DFT results

| Compound | Symmetry | Case | Method | Remark | Result |
|---|---|---|---|---|---|
| Sb3GaSe4Te2 | - | Br atom occupying a Se lattice site (site 3 of 4) in a sheet, 1 in 8 | TPSS | doubtful | work function φ 4.39 eV |
| tetragonal FeGa3 | P42/mnm | (001) slab, 13.2 Å film | PET-OMat-S (machine-learned potential) | - | surface energy per unit area 1.51 J m⁻² |
| orthorhombic InAl2P3 | Pmm2 | neutral vacancy on the P sublattice (site 4 of 4), 24-atom cell | PBE0 | doubtful: a missing or small moment may come from starting with too little spin, or none | calculated largest spacing between adjacent energy levels near the Fermi level 1.251 eV; calculated energy gap between occupied and unoccupied states 0.000 eV; total spin magnetic moment of the cell 0.000 μB; largest on-site spin moment 0.000 μB |
| orthorhombic AlB2P2As | Imm2 | (010) slab, 6.9 Å film | PBEsol | - | surface energy per unit area 1.10 J m⁻² |
| orthorhombic LaY2Se3 | Immm | - | AM05 | - | density of states within about 0.4 eV of the Fermi energy 0.513 states/eV per atom |
| orthorhombic CoNiSi2 | Pmc21 | - | PBEsol | - | volume per atom 11.6 Å3/atom |
| C54 TiGe2 | Fddd | (010) surface, 8.7 Å film | r2SCAN | - | density of states within about 0.2 eV of the Fermi energy 0.500 states/eV per atom |
| In3PAsSb | Imm2 | (100) surface, 11.1 Å film | PBE | - | surface energy per unit area 0.42 J m⁻² |
| Ca2N | - | (11-20) film, about 9 Å thick, with Ba for the outermost Ca | rVV10 | - | density of states within about 0.2 eV of the Fermi energy 0.371 states/eV per atom |
| WP | I41md | (100) surface, 4.8 Å film | r2SCAN | doubtful: it includes the strain energy of another functional's geometry | surface energy per unit area 2.45 J m⁻² |
| monoclinic Ga4Al2As5N | Pm | - | r2SCAN | - | lattice parameter along the a axis 6.697 Å; b lattice parameter 3.859 Å; unit-cell edge length c 9.428 Å |
| monoclinic Mo4S7Se | Pm | Bi atom occupying a Mo lattice site (site 3 of 4), 1 in 8 | PBEsol | doubtful: it includes the strain energy of another functional's geometry | substitution energy 6.32 eV |